Computed values

SevenNet-0 (machine-learned potential) predicts that the $\mathrm{Pb_{Hf}}$ defect in ordered Hf$_{0.2}$Ti$_{0.8}$N (R$\bar{3}$m, no. 166) (substituted fraction x = 1/4) has a substitutional energy of 6.73 eV.
PET-OMat-S (machine-learned potential) gives ordered Ta$_{0.5}$Nb$_{0.5}$Te$_4$ (P422, no. 89) a Debye temperature derived from elastic moduli of 137.6 K.